Simulation summary

compound & symmetry & system & method & result & measured \\
\hline
orthorhombic Fr4AuCl3 & Cmmm & neutral Cl_Au, 32-atom cell & CAM-B3LYP & calculated widest gap in the density of states around EF 6.486 eV; calculated ε(lowest unoccupied) − ε(highest occupied) 6.486 eV & - \\
monoclinic Co2Cu4Al & Cm & - & PBEsol+DMFT & highest long-lived on-site d-electron moment in the paramagnetic (PM) phase 0.927 μB; largest unscreened (instantaneous) d-shell local moment 1.646 μB; quasiparticle mass renormalization 2.027 & - \\
tetragonal Rh4CoAl5(101) slab & P4/mmm & 11.6 Å film & PBEsol & highest spin moment of any atom 0.000 μB & - \\
monoclinic Rb2CaSn2Se4(010) slab & C2/m & 8.3 Å film & HSE12 & valence band maximum below the vacuum level 4.6 eV & - \\
tetragonal ordered AlAs0.5Sb0.5 & I-42d & Pb_Al, 1 in 20 & HSE06 & calculated widest gap in the density of states around EF 1.218 eV & - \\
CuAlSe2 & P42/m & (101) surface, 4.2 Å film & r²SCAN & calculated smallest valence-to-conduction band gap at the same k-point 2.033 eV & bulk CuAlSe2 (chalcopyrite, I-42d): band gap = 2.67 eV (298 K) \\
GaAlP2 & P2/m & (001) surface, 19.4 Å film & r²SCAN & conduction band minimum below the vacuum level 4.0 eV & - \\
monoclinic Sc2TaNbO8 & C2 & neutral V_O (site 2 of 4), 24-atom cell & MGGAC & calculated widest gap in the density of states around EF 2.795 eV; calculated ε(lowest unoccupied) − ε(highest occupied) 1.038 eV & - \\